DFT results

inward transport of nitrogen atoms at the (110)-oriented niobium surface, N coverage 1.6 × 10¹⁴ cm⁻², on-surface → subsurface (to 2.15 Å depth), lowest-energy site for each by BEEF-vdW on rescaled rev-vdW-DF2 geometries (remark: the same calculation in rev-vdW-DF2 missed its lab check) → energy barrier for the entire pathway, neglecting zero-point vibrational energy 1.24 eV
amorphous In-Zn oxide (In:Zn = 1:3), O atom (bonded to 4 Zn; 2.81 Å from the defect) at an O vacancy with one H 3.2 Å away (charge -1; as H on metal; the missing O was bonded to 4 Zn; the metals nearest to the vacant site are Zn at 1.5 Å, Zn at 1.6 Å, Zn at 2.0 Å, Zn at 2.7 Å and Zn at 3.2 Å) by DFT-r2SCAN (remark: such values missed their lab check; a learned potential made the glass; it may ionize in a larger cell; metals trap two of the electrons, and in HSE06 such forms are almost never as stable as charge +1) → ¹⁷O quadrupole coupling C_Q (eQV_zz/h) -0.91 MHz, asymmetry parameter of the nuclear quadrupole interaction 0.86
monoclinic HfO2 (space group P21/c, No. 14), substitutional vanadium on the Hf site, charge +2, spin 1/2, about C1 symmetry, nucleus: V with 6 O at 1.73 to 2.25 Å, part of the defect, 2.85 Å from the atom with the most spin by r2SCAN on HSE06 geometries (remark: transition-metal guests' couplings missed their lab check; a lower, rearranged state exists) → isotropic hyperfine constant a_iso of vanadium-51 -3.12 MHz, ⁵¹V anisotropic hyperfine coupling constant b (A∥ = A_iso + 2b) 0.89 MHz
wet etching of the Si-B bond of SiF3-BH3⁻ by HF2⁻ (cluster model of B-doped silicon), with 3 extra explicit water molecules and 1 M etchant, via an associative route by ωB97M-V/SMD//B3LYP-D4 (remark: this method missed its lab check; continuum solvation is poor at so high a charge) → Gibbs free energy of the reactant complex relative to the separated reactants at 25 °C 36.4 kJ mol⁻¹, ΔG_TS1 referenced to the separate reactants (Si–F bond making and H transfer, T = 25 °C) 66.6 kJ mol⁻¹, Gibbs free energy of the first intermediate (adduct) relative to the separated reactants at 25 °C 63.9 kJ mol⁻¹, Gibbs free energy of the second transition state (H transfer) relative to the separated reactants at 25 °C 106.7 kJ mol⁻¹, Gibbs free energy of the second intermediate (adduct) relative to the separated reactants at 25 °C 11.2 kJ mol⁻¹, ΔG(TS3, Si–B cleavage) vs. separated reactants at 25 °C 40.0 kJ mol⁻¹
gas-phase ligand exchange WO2Cl2 + HN(CH3)2 → WO2(N(CH3)2)Cl + HCl by ωB97M-V//ωB97X-D3(BJ) (remark: this method missed its lab check on activation energies) → enthalpy of activation at 298 K (singlet pathway, from separated reactants) 36.9 kJ mol⁻¹
CH3C(CH2)N* → CH2C(CH2)N* + H* on Al/Cu-terminated η2-CuAl(001) (axes b < c < a) by harmonic transition-state theory on r2SCAN+rVV10//rev-vdW-DF2 (remark: the same calculation in rev-vdW-DF2 missed its lab check on barriers; the barrier may be too low, as DFT didn't follow the whole path) → base-10 logarithm of the forward reaction rate constant in s⁻¹ at 200 °C 1.1, base-10 logarithm of the forward reaction rate constant in s⁻¹ at 300 °C 3.1, base-10 logarithm of the forward reaction rate constant in s⁻¹ at 400 °C 4.5, log10 of the reverse rate coefficient in s⁻¹ per surface site at 300 °C, for unit coverages of the reacting species 4.1
α-cristobalite SiO2(101) with 4.9 single silanols per nm², reaction O-Ta(NMe2)4* + N2H4 → O-Ta(NMe2)3(NHNH2)* + HNMe2 (co-reactant's ligand exchange; following O-H* + Ta(NMe2)5 → O-Ta(NMe2)4* + HNMe2; the grafted Ta is bonded to one O of the surface), 1.63 nm² cell by RPBE//r2SCAN+rVV10 (remark: r2SCAN+rVV10 missed its lab check on barriers; a barrierless path may exist; a higher saddle may lie on the way; the saddle covers only a later part of the step; the saddle covers only part of the step) → reverse activation barrier Ea,r with respect to the adsorbed products 0.07 eV
β-Si3N4(0001) with 6.0 NH2 and 6.0 NH per nm², C atom (in C6H18N3Si; bonded to 3 H and N; one of 6 alike) of the adsorbed product of the step N-H* + SiH(NMe2)3 → N-Si(NMe2)3* + H2, coverage 0.67 per nm² by r2SCAN on r2SCAN+rVV10 geometries (remark: the product may have lower forms) → initial-state Bader charge of C (no core hole) 0.38 e, atoms-in-molecules (AIM) charge on C with the core vacancy present and its charge counted -0.74 e, Bader electrons gained by the adsorbate upon core-hole creation (overestimates the charge transfer) 0.09, range of initial-state C 1s core-level shifts among like atoms (max − min) 0.43 eV
amorphous Ga-Zn oxide (Ga:Zn = 1:1), Ga atom (bonded to 4 O; 3.74 Å from the defect) at interstitial H (charge +1; as a hydroxyl; nearest metals Zn at 2.3 Å, Ga at 2.6 Å, Ga at 2.6 Å, Zn at 2.6 Å and Zn at 2.7 Å) by HSE06 on r2SCAN geometries (remark: such values missed their lab check; a learned potential made the glass) → ⁷¹Ga NMR quadrupolar coupling parameter C_Q 15.3 MHz
amorphous phase of In-Ga-Zn-O with 10:1:1 cation stoichiometry, In atom (bonded to 6 O; 3.63 Å from the defect) at interstitial H (charge -1; as a hydroxyl; nearest metals Ga at 2.7 Å, Zn at 2.7 Å, In at 2.8 Å, In at 3.0 Å and In at 3.2 Å) by LAK on r2SCAN geometries (remark: such values missed their lab check, which had only other elements; a learned potential made the glass; it may ionize in a larger cell; metals trap two of the electrons, and in HSE06 such forms are almost never as stable as charge +1; includes a lasting rearrangement of the glass; the sign means little, as η is near 1) → ¹¹⁵In C_Q 133 MHz
4H-SiC, Be–O complex (Be_Si–O_i), 4H polytype, charge -1, spin 1/2, on the quasi-cubic site of Si, about Cs symmetry, nucleus: Si with 4 C at 1.81 to 1.88 Å, 1.81 Å from the atom with the most spin, mean of 2 alike by PBEsol on HSE06 geometries → site spin magnetisation (Voronoi-cell integration) 0.013 electrons
Sc-doped tetragonal (P42/nmc) HfO2 with Sc on 12.5% of cation sites and compensating vacancies on 3.12% of O sites, lattice-matched to the polar phase's (111) plane under -2% biaxial strain, own minimum-energy orientation, cation disorder from a single Hf28Sc4O62 SQS by DFT-r2SCAN (remark: the same calculation in r2SCAN+rVV10 missed its lab check; the tetragonal cell is distorted, and is tetragonal only on average) → film energy relative to the polar orthorhombic phase (Pca2_1) film -3.0 meV per formula unit
beta-Ga2O3, Zr–vacancy complex (ZrGa–VGa), Ga sites: CN = 4 to O, d_avg = 1.84 Å, and CN = 4 to O, d_avg = 1.84 Å, M = 1 μB (q = +1), 2 μB (q = 0), metastable at q = +1 by DD-r2SCAN (remark: it has rearranged away from the named sites; one charge is never the lowest (negative U); may be a broken-symmetry spin state; its two charges lie on unlike sites; such values missed their lab check) → vertical emission energy for radiative electron capture at charge state +1 2.96 eV
GaN(10-10), with one NH2 on each top Ga and one H on each top N, band of the bend of NH bonded to three Ga (the lower in wavenumber of 2 such; one mode per cell) at the reacting site before the step N-H* + SiMe3(NMe2) → N-SiMe3* + HNMe2, 1.0 nm² cell by DFT-PBEsol → harm. freq. 977 1/cm
reaction Ru(CH2CHCH2)2(cod)* → Ru(CH2CHCH2)2* + cod* on Ru(0001) precovered with 7.5 O per nm², 1.59 nm² cell, cod: 1,5-cyclooctadiene by r2SCAN+rVV10//rev-vdW-DF2 (remark: the same calculation in rev-vdW-DF2 missed its lab check on clean surfaces' barriers) → energy barrier for the surface reaction from the adsorbed initial state 1.63 eV, transition-state energy referenced to the vapour-phase reactant -0.27 eV
amorphous Al2O3 with 7.2 OH groups/nm², C atom (in C16H41HfN4; bonded to 2 H, N and C; C-N 1.47 Å, C-C 1.53 Å) of reacted Hf(NEt2)4 (turned into C16H41HfN4 (with H from the slab, on O)), surface coverage 0.45 nm⁻² by r2SCAN ΔSCF on r2SCAN+rVV10 geometries (remark: its lab check passed, but had no case like this; one small patch, and a learned potential made the glass; the surface is metastable, as it has a lower form; other products may be lower) → EB(C 1s) (adsorbate-free surface E_vac = 0, calibrated to one experimental line) 290.08 eV
Ti-doped In2O3 (Ia-3, 4.8×10²⁰ cm⁻³, 1.56% of In sites substituted), periodic supercell, dopant charge state q = 0, site next to 6 O, undoped r2SCAN cell parameters, site point group 2, SOC not included by LAK on r2SCAN geometries (remark: not checked against measurements; another form is close in energy, and other methods may prefer it) → impurity scattering potential for electrons (rms matrix element times cell volume) at q = 0.54 Å⁻¹ and 0.99 eV from the conduction band edge 80 eV Å³
amorphous phase of In-Ga-Zn-O with 1:2:1 cation stoichiometry, In atom (bonded to 5 O and 1 H; to 5 O without the defect; 2.07 Å from the defect) at interstitial H (charge -1; as H on metal; nearest metals Ga at 1.7 Å, In at 2.1 Å, Zn at 3.5 Å, Ga at 3.6 Å and Ga at 3.8 Å) by LAK on r2SCAN geometries (remark: such values missed their lab check, which had only other elements; a learned potential made the glass; usually not the lowest form at this charge; includes a lasting rearrangement of the glass) → ¹¹⁵In C_Q 392 MHz
hydroxylated wurtzite ZnO(10-10), with 3.0 terminal OH, 3.0 bridging OH and 3.0 H2O per nm², reaction O-H* + MoO2Cl2 → O-MoO2Cl* + HCl (first ligand exchange), cell area 1.34 nm² by r2SCAN+rVV10 (remark: other bonds change too) → E_HOMO − E_vac of the slab after the reaction step with any gaseous product removed -7.03 eV, vacuum-aligned lowest empty level of the slab after reaction and purge of any gaseous product -5.24 eV, change in slab dipole per cell along the outward normal from before to after the step, once any volatile product has left -0.87 e Å
In2O3(111) (bixbyite, hydroxylated, bridging OH: 3.4 nm⁻²), Mg atom (in C5H5Mg; bonded to 5 C, and to 2 O of the surface) of the adsorbed product of the step O-H* + MgCp2 → O-Mg(C5H5)* + CpH, surface coverage 0.56 nm⁻² by r2SCAN ΔSCF on r2SCAN+rVV10 geometries (remark: not checked against measurements; the product may have lower forms) → Mg 2p3/2 core-level shift vs. Mg bonded to 10 C in gas-phase magnesocene -2.05 eV, initial-state part of the Mg 2p3/2 shift (relative to Mg bonded to 10 C in gaseous MgCp2) -1.27 eV, final-state (screening) part of the Mg 2p3/2 shift (relative to Mg bonded to 10 C in gaseous MgCp2) -0.78 eV
ZrSi2 (space group Cmcm, No. 63), O bound to the Zr vacancy, nearest neighbors of O: 2 Si by DFT-r2SCAN → energy quantum of the softest of the three localised oxygen vibrations with the host held fixed 38 meV, ħω_2 of O in the frozen host (ω1 ≤ ω2 ≤ ω3) 45 meV, highest O vibrational frequency ħω in the rigid-lattice approximation 84 meV
the reaction HCOOH* → HCOO* + H* on Rh(211) precovered with 1.7 (Cp) per nm², 1.78 nm² cell by harmonic transition-state theory on r2SCAN+rVV10//rev-vdW-DF2 (remark: the same calculation in rev-vdW-DF2 missed its lab check on clean surfaces' barriers; the search may have missed a lower arrangement of the layer; the slab's lower magnetic state isn't used) → base-10 logarithm of the forward reaction rate constant in s⁻¹ at 200 °C 11.7, base-10 logarithm of the forward reaction rate constant in s⁻¹ at 300 °C 11.9, base-10 logarithm of the forward reaction rate constant in s⁻¹ at 400 °C 12.1, log10 of the reverse rate coefficient in s⁻¹ per surface site at 300 °C, for unit coverages of the reacting species 1.8
Pt(111)/monoclinic HfO2(010)/Pt(111) stack, Pt atom (bonded to 1 H at 1.58 Å and 9 Pt at 2.68 to 3.08 Å; bonded to the added H; in the electrode's outer plane) at H on O's site (1.7 Å into the monoclinic HfO2(010) from the electrode's outer plane) in a stack by LAK ΔSCF on r2SCAN geometries (remark: atoms' shifts narrowly missed their lab check; one small model of the interface) → Pt 4f binding energy shift with respect to the average peak position within the electrode without the defect 0.80 eV
an O vacancy with added H near the interface of amorphous Al2O3 on amorphous SiO2, 0.5 Å into the amorphous SiO2 from interface 1 by HISS (remark: one site in one model; includes a wider rearrangement of the stack; an unsure charge correction; the same calculation in HSE06 missed its lab check) → (+1/-1) charge transition level above the a-Al2O3 VBM 4.95 eV